According to HSE06, AgAlCr4S8 (space group F-43m) has a high-frequency relative permittivity of 7.55, an optical refractive index of 2.75, a n_max − n_min of 0.000, a sub-bandgap reflectance of 0.217 and an electronic dipole polarizability of 42.0 Å³ per formula unit.
At the HSE06 + spin-orbit coupling level, holes in the valence band of Ba1 N1 O2 Ta1 (space group P4/mmm, tetragonal) shows a thermoelectric power at 600 K and a carrier density of 1e+18 cm⁻³ of 638 uV/K, a thermoelectric power at 600 K and a carrier density of 1e+19 cm⁻³ of 443 uV/K, a thermoelectric power at 600 K and a carrier density of 1e+20 cm⁻³ of 271 uV/K and a thermoelectric power at 600 K and a carrier density of 1e+21 cm⁻³ of 158 uV/K.
According to r2SCAN+U, CuCoO3 (space group R-3) (remark: without LO-TO splitting) has a highest Γ-point phonon frequency of 631 cm^-1.
At the HSE06 + spin-orbit coupling level, mobile electrons in P6 Sn2 Sr5 (space group Pbam, orthorhombic) shows a thermoelectric power at 300 K and a carrier density of 1e+18 cm⁻³ of -323 uV/K, a thermoelectric power at 300 K and a carrier density of 1e+19 cm⁻³ of -148 uV/K and a thermoelectric power at 300 K and a carrier density of 1e+20 cm⁻³ of -61 uV/K.